r²SCAN with HSE06 band edges predicts that N replacing Te in ordered ZnTe0.5S0.5 (Cm) (position 2a, x/a = 0.43, y/b = 0, z/c = 0.79) has a transition level above valence band (0/-1) of 0.05 eV and a transition level below conduction band (0/-1) of 2.06 eV.

r²SCAN with HSE06 band edges predicts that Cl replacing O in SrTe3O8 (P4_2/m) (Wyckoff site 8k, x = 0.19, y = 0.59, z = 0.19) has a transition level above valence band (+1/-1) of 2.58 eV and a transition level below conduction band (+1/-1) of 1.15 eV.

PBE0 gives the Ca-Ca pair (Ca_{Al}–Ca_{Al}) in alpha-Al2O3 a transition level above valence band (0/-1) of 1.88 eV and a transition level above valence band (-1/-2) of 2.22 eV.

DD-RSH-CAM predicts that a Sr monovacancy in MgSrB2O5 (P2_1/c) has a transition level above valence band (0/-1) of 2.52 eV, a transition level below conduction band (0/-1) of 6.47 eV, a transition level above valence band (-1/-2) of 3.19 eV and a transition level below conduction band (-1/-2) of 5.80 eV.